DFT results

1. Nb13Rh3 (space group Amm2), Au substituting for Rh (next to 12 Nb and 2 Rh), 1 in 6: HSE12s density of states N(E) averaged over approximately E$_F$ ± 0.4 eV 0.687 states/eV per atom
2. CaRuCoAs2 (space group I-4m2): HSE06 (remark: doubtful: it includes the strain energy of another functional's geometry) formation energy from the elements -0.6 eV/atom
3. HgZnS$_2$ (space group R3m, rhombohedral), neutral S monovacancy (V$_{S}$) (next to 1 Hg and 3 Zn), 28-atom cell: GW (G0W0 from r²SCAN) computed largest energy gap near the Fermi level 1.634 eV, computed HOMO-LUMO energy gap ΔE$_{HL}$ 1.634 eV
4. GeSi5 (space group Cc), B substituting for Si (site 3 of 5), 1 in 60: PBEsol (remark: doubtful) substitution energy E$_{sub}$ 0.6 eV
5. TlCdBr$_3$ (space group Pnma, orthorhombic): r²SCAN+SOC (remark: doubtful: it includes the strain energy of another functional's geometry) formation energy from the elements -1.1 eV/atom
6. CaYAgS$_3$ (space group P2$_1$/m, monoclinic), (010) surface, 7.8 Å film: HLE17 valence band maximum below the vacuum level 6.4 eV
7. Ta$_6$NbCo$_6$ (space group R$\bar{3}$m, rhombohedral), (10$\bar{1}$1) surface, 12.6 Å film: HSEsol (remark: doubtful: it includes the strain energy of another functional's geometry) surface energy γ 3.5 J/m2
8. Nb$_3$CN$_2$ (space group R32, rhombohedral), Hf substitutional on Nb (Hf$_{Nb}$) (site 1 of 2), 1 in 24: r2SCAN density of states N(E) averaged over approximately E$_F$ ± 0.4 eV 0.353 states/eV per atom
9. LuAuAl (space group P31m, trigonal), Hf substitutional on Lu (Hf$_{Lu}$), 1 in 9: LDA (remark: doubtful: it includes the strain energy of another functional's geometry) substitution energy E$_{sub}$ 0.7 eV
10. TiSn$_3$S$_6$Se$_2$ (space group R$\bar{3}$m, rhombohedral), Te substitutional on Se (Te$_{Se}$), 1 in 4: PBEsol threshold energy for strong absorption (10 per micrometer) 0.974 eV, reflectivity at 589 nm 33.99 %, index of refraction n for 589 nm light 3.208, extinction coefficient k at 589 nm 1.317, index of refraction n for 193 nm light 1.673, extinction coefficient k at 193 nm 2.219
11. orthorhombic LaYO$_3$: vdW-DF-cx (remark: doubtful: it includes the strain energy of another functional's geometry) formation energy from the elements -3.7 eV/atom
12. B4Te3SeS4 (space group P1): r²SCAN+D3(BJ) hole conductivity effective mass (directional harmonic mean) 0.387 m0